Calculated properties

Compound	Space group	Functional	Remark	r2SCAN phonon thermal conductivity in the a direction at 300 K from Boltzmann transport theory [W/mK]	Lattice thermal cond. κ_latt ∥ b (T = 300 K, r2SCAN, Boltzmann eq.) [W/mK]	c-axis κ_lat at 300 K from first-principles Boltzmann transport (r²SCAN) [W/mK]	Isotropic average of the lattice thermal conductivity tensor at 300 K without isotopic disorder (phonon Boltzmann equation, r2SCAN meta-GGA) [W/mK]	Largest principal value of the r2SCAN BTE lattice thermal conductivity tensor at 300 K [W/mK]
Fe2Se3V	P21/m, No. 11	r2SCAN+rVV10	without scattering by spins	2.77	8.55	4.73	5.74	8.55